Simulation summary

We ran GGA-PBE on a neutral sulfur interstitial in TaWSSe₃ (P3m1) (24-atom supercell, referenced to the pure elements) (remark: doubtful: it includes the strain energy of another functional's geometry) and found that its formation energy is 1.96 eV.